First-principles data

[G0W0 from r2SCAN, before the exciton] ordered Ga0.75Al0.25N (I-42m, no. 121): calculated G₀W₀ quasiparticle gap (excitonic effects neglected) = 4.02 eV
[G0W0 from r2SCAN, before the exciton] CsRb4GeO3(NH)(NH2) (P-1, no. 2): calculated G₀W₀ quasiparticle gap (excitonic effects neglected) = 3.91 eV
[G0W0 from r2SCAN, before the exciton] ScGaAl2O6 (Cm): calculated G₀W₀ quasiparticle gap (excitonic effects neglected) = 6.72 eV
[G0W0 from r2SCAN, before the exciton] Cs5GeO3(NH)(NH2) (P1, no. 1): calculated G₀W₀ quasiparticle gap (excitonic effects neglected) = 4.23 eV
[G0W0 from r2SCAN, before the exciton] berlinite-type boron orthophosphate: calculated G₀W₀ quasiparticle gap (excitonic effects neglected) = 11.23 eV
[G0W0 from r2SCAN, before the exciton] disodium tellurite (P2_1/c, no. 14): calculated G₀W₀ quasiparticle gap (excitonic effects neglected) = 5.72 eV
[G0W0 from r2SCAN, before the exciton] RbBaNbO4 (P4/nmm, no. 129): calculated G₀W₀ quasiparticle gap (excitonic effects neglected) = 3.24 eV